First-principles data

With r²SCAN, we obtain for orthorhombic LiSCN (Pnma, No. 62) an average partial charge on lithium by Bader partitioning of 0.91 e, an average partial charge on carbon by Bader partitioning of 0.53 e, an average partial charge on nitrogen by Bader partitioning of -1.56 e and an average partial charge on sulfur by Bader partitioning of 0.12 e.